Calculated properties

- ZrS2, sheet: PBE valence band maximum below the vacuum level 6.5 eV
- CoPd (space group R$\bar{3}$m), (10$\bar{1}$0) surface, 4.6-Å-thick slab: PBEsol magnetization M 1.1 μ_B/atom
- SnGeO4 (space group Pnc2), neutral O vacancy (next to 2 Ge and 1 Sn), 24-atom cell, from the pure elements: PBE (remark: doubtful: it includes the strain energy of another functional's geometry) ΔE$_f$ 3.5 eV
- PdNiGeSi (space group Pm), neutral V$_\text{Ni}$ center (site 2 of 2), 32-atom cell, chemical potentials of the pure elements: PBE (remark: doubtful: it includes the strain energy of another functional's geometry) ΔE$_f$ 1.1 eV
- cubic CsO$_4$Cl (space group F$\bar{4}$3m), (001) surface, 4.0-Å-thick slab: LDA computed minimum direct energy gap 5.558 eV
- Pt2Au (space group C2/c): PET-OMat-S (machine-learned potential) formation enthalpy 0.1 eV per atom
- PbCdTe$_2$ (space group R$\bar{3}$m), (11$\bar{2}$0) surface, 8.8-Å-thick slab: PBEsol valence band maximum below the vacuum level 4.7 eV
- Cs$_4$HfZrI$_8$Br$_4$ (space group C2/m): r2SCAN (remark: doubtful: it includes the strain energy of another functional's geometry) formation enthalpy -1.8 eV per atom
- Mg3PAs (space group Pmm2), neutral Mg vacancy (site 1 of 3), 30-atom cell, from the pure elements: PET-OMat-S (machine-learned potential) ΔE$_f$ 2.2 eV
- NaLiTaNbO$_6$ (space group R3): r2SCAN hole eff. mass (directional harmonic avg.) 2.342 m_e, formation energy referenced to the R3 phases of NaLiTa$_2$O$_6$ and NaLiNb$_2$O$_6$ 2.344 meV atom⁻¹
- C54 TiGe2 (space group Fddd): PW91 (remark: doubtful: it includes the strain energy of another functional's geometry) formation enthalpy -0.4 eV per atom
- Sc$_2$TaNbRu$_4$Si$_4$ (space group Pm): PET-OMat-S (machine-learned potential) formation enthalpy -0.8 eV per atom